{"compound": "rock salt BaSe", "system": "(110)-oriented surface, film thickness 13.9 Å", "experimental value": "BaSe (cubic, Fm-3m): electron affinity = 0.95 eV (298 K)", "method": "HSE06@PBE", "conduction band minimum below the vacuum level [eV]": 1.93}
{"compound": "As2Se3", "system": "sheet", "method": "SCAN", "VBM depth below vacuum [eV]": 5.32}